## KRb3Ni2O4 in Amm2
WC results
largest spin moment on one atom: 1.186 μB

## Sr2HfMnO6 in P4/mmm
WC results
remark: not the ground state
largest spin moment on one atom: 2.627 μB